When a free-standing 2D crystal of Ga₄TeSeS₂ (uniaxial strain εxx = +0.75%, x ∥ shortest lattice vector) is calculated with MS2, the hole mass (harmonic mean over directions) is 0.229 m_e.
When NaAgTlPO₄ (space group I4̄, No. 82) is calculated with HLE17 (remark: doubtful), the hole mass (harmonic mean over directions) is 1.848 m_e.
When AsCl5 (space group P63/mmc) (on the lattice of SbCl5) is calculated with LDA (remark: doubtful), the hole mass (harmonic mean over directions) is 3.429 m_e.
We ran r2SCAN+rVV10 on C₂₀H₁₆Br₂ (space group P1̄, No. 2) (+1.5% equibiaxial strain in (001), other strain components zero) (remark: doubtful) and found that its hole mass (harmonic mean over directions) is 5.589 m_e.
We ran r2SCAN+SOC on NaAu₃ZrTe₄ (space group P4̄2m, No. 111) (-2.4% biaxial strain parallel to (100)) (remark: doubtful) and found that its hole mass (harmonic mean over directions) is 0.998 m_e.
When tristrontium dibismuthide (Sr₃Bi₂) (space group R3̄c, No. 167) is calculated with r2SCAN, the hole mass (harmonic mean over directions) is 0.347 m_e and the energy relative to the R-3 structure is 78.69 meV/atom.
We ran rev-vdW-DF2 on In₇GaSe₄S₄ (space group P3m1, No. 156) (-1.5% biaxial strain parallel to (0001)) and found that its hole mass (harmonic mean over directions) is 0.240 m_e, its energy relative to the unstrained cell is 3.428 meV/atom and its mean in-plane stress, positive in tension is -1.307 GPa.
When Cd₃SiS₂F₆ (space group P3̄m1, No. 164) is calculated with MS0 (remark: doubtful), the hole mass (harmonic mean over directions) is 3.179 m_e.
When alpha-tungsten(VI) chloride (external pressure of 1.5 GPa) is calculated with r2SCAN+D3(BJ), the hole mass (harmonic mean over directions) is 0.972 m_e.
We ran GLLB-SC on BaSiS₃ (space group C2/m, No. 12) (with the lattice vectors of BaSiSe₃) and found that its hole mass (harmonic mean over directions) is 2.285 m_e.
When CsGaTe₂ (space group Ama2, No. 40) is calculated with WC, the hole mass (harmonic mean over directions) is 0.994 m_e.
We ran r2SCAN+D3(BJ) on WMoSSe₃ (space group C2/m, No. 12) and found that its hole mass (harmonic mean over directions) is 0.894 m_e.
When C₆NH₆Br₃ (space group P2₁/m, No. 11) (-1% biaxial strain parallel to (001)) is calculated with rev-vdW-DF2 (remark: doubtful), the hole mass (harmonic mean over directions) is 2.253 m_e.
We ran HSE06 on NaBa₄Ta₃O₁₂ (space group Im3̄m, No. 229) (applied [110]–[001] shear of +1.5%) (remark: doubtful) and found that its hole mass (harmonic mean over directions) is 0.975 m_e.
We ran r2SCAN on KBa₂O₆I (space group R3̄, No. 148) (uniaxial [112̄0] strain of -0.8%) (remark: doubtful: the cells may differ in a second way, such as a distortion that only some of them made, so their differences needn't come from the stated change) and found that its hole mass (harmonic mean over directions) is 2.388 m_e, its energy relative to the unstrained cell is -0.014 meV/atom and its uniaxial stress, positive in tension is 0.045 GPa.
We ran r2SCAN on C₈H₆Te₂ (space group P2₁/c, No. 14) (external pressure of 2 GPa) and found that its hole mass (harmonic mean over directions) is 0.816 m_e.
We ran OFR2 on RbAgCdS₂ (space group P2/c, No. 13) and found that its hole mass (harmonic mean over directions) is 0.968 m_e.
When C20H8N2S4 (space group P21) (at 3 GPa) is calculated with HSE12 (remark: doubtful), the hole mass (harmonic mean over directions) is 1.406 m_e.
We ran PBEsol on ScBiO₃ (space group Cc, No. 9) (uniaxial [001] strain of +0.75%) (remark: doubtful) and found that its hole mass (harmonic mean over directions) is 1.807 m_e.
When Ti₄N₂O₅ (space group I4cm, No. 108) is calculated with AM05, the hole mass (harmonic mean over directions) is 0.688 m_e.
We ran r2SCAN+D3(BJ)-ATM on C₈H₁₄O₆Se₂ (space group P1̄, No. 2) and found that its hole mass (harmonic mean over directions) is 3.999 m_e.
We ran HSE06+D3(BJ) on LiCaCl3 (space group Cmc21) (remark: doubtful) and found that its hole mass (harmonic mean over directions) is 2.465 m_e.
We ran LDA on RbK2Cu3As2 (space group R-3m) (remark: doubtful) and found that its hole mass (harmonic mean over directions) is 0.910 m_e.
We ran r2SCAN on Y₃TaS₇ (space group Cmcm, No. 63) and found that its hole mass (harmonic mean over directions) is 0.817 m_e.